formula  case  functional  result
CH3N(C)CH3(ads) on Co(0001)  -  rev-vdW-DF2  d_min(C–Co), adsorbate C to surface Co 1.86 angstrom; d_max(C-N) within the adsorbate 1.46 angstrom
hexafluoroacetylacetone (enol) adsorbed on bare CoSi2(111), ending in a Si-Co-Si trilayer  undissociated, 0.91 molecules/nm²  r2SCAN+rVV10  d_min(C_ads-Co_surf) 2.07 angstrom; d_min(C_ads-Si_surf) 1.95 angstrom; d_min(O_ads-Si_surf) 1.71 angstrom; largest-magnitude change in C-O bond length on adsorption (signed) 0.180 angstrom; largest C-C bond length change upon adsorption 0.130 angstrom; largest-magnitude change in O-H bond length on adsorption (signed) -0.038 angstrom